DFT results

| formula | symmetry | case | functional | remark | result |
|---|---|---|---|---|---|
| Σ3 (11-1)/(-1-15)[1-10] asymmetric tilt grain boundary in fcc Cu | - | 0 K tensile test normal to the GB at fixed cross section, bicrystal model with 39 sites, 2.5 Å smallest width and 14 Å GB spacing, plane waves up to 450 eV, elongation relative to the clean bicrystal, tension positive | DFT (r2SCAN) | - | axial stress at an applied strain of 0% -0.2 GPa; axial stress at an applied strain of 3% 5.9 GPa; axial stress at an applied strain of 6% 10.7 GPa; axial stress at an applied strain of 9% 13.7 GPa; axial stress at an applied strain of 12% 15.8 GPa; axial stress at an applied strain of 13.5% 16.9 GPa |
| AlSc | Pm-3m | Li diffusion via vacancies, occupying the Sc lattice site, associated with a missing Sc atom | RPBE on r2SCAN geometries | not checked against measurements; the whole cell distorts, so it may depend on the cell's size; an upper bound; activation energies built on it missed their lab check | activation energy for migration in three dimensions 1.52 eV; E_saddle,max (solute hops) − E_min (solute–vacancy pair) 1.09 eV |
| SiCl4 adsorbed on Ru/Si-terminated CsCl-type RuSi(110) precovered with 16.5 Ru per nm² | - | 0.97 nm² of surface per periodic cell | r2SCAN+rVV10//rev-vdW-DF2 | the same calculation in rev-vdW-DF2 missed its lab check on clean surfaces; the program warned about an electronic state; it binds differently on the clean surface | change in adsorption energy relative to the clean surface (positive = weaker binding) -0.59 eV |
| bare (010) facet of the β polymorph of Ga2O3 | - | ordered monolayer of the phosphonic acid C4H11O3P (R-PO(OH)2 → RPO3H* + H*, R = butyl, H* on a surface anion), coverage 1.46 molecules nm⁻², 1 per surface cell | rev-vdW-DF2 | this kind of calculation missed its lab check; such tilts were far too large; protons moved, so the layer isn't quite the equation's product | chain tilt with respect to the substrate normal 101 deg |
| the gas-phase silylation Ni(dmap)2 + SiH2Cl2 → Ni(SiHCl2)(dmap) + Hdmap | - | Hdmap: 1-dimethylamino-2-propanol, dmap: 1-dimethylamino-2-propoxide | r2SCAN-D4//ωB97X-D3(BJ) | not checked against measurements; the saddle lies below the separated products; spin-contaminated; part of the path wasn't followed, so the barrier may be higher | ΔH‡(298 K) relative to separated reactants on the singlet surface 83.2 kJ mol⁻¹ |
| SiH3 on N(CH3)2-precovered (4.0 nm⁻²) Si-terminated tetragonal WSi2(112) | - | 1.24 nm² of surface per periodic cell | optB88-vdW//rev-vdW-DF2 | the same calculation in rev-vdW-DF2 missed its lab check on clean surfaces | E_form using SiH4 gas and H2 gas as references -0.47 eV |
| Zr(N(CH3)2)2 adsorbed on Al-terminated D023-ZrAl3(110) | - | - | rev-vdW-DF2 | - | net Bader charge of the adsorbate -0.41 e; adsorbate-induced work function change, one adsorbate per 1.47 nm² -0.88 eV; harmonic ν_max of the adsorbate 2994 cm⁻¹ |
| single C atom on a freestanding h-BN monolayer with one B vacancy | - | - | r2SCAN+rVV10 | r2SCAN+rVV10 missed the one such barrier measured | saddle-point energy for passage through the sheet, relative to the pristine-sheet adatom -12.16 eV |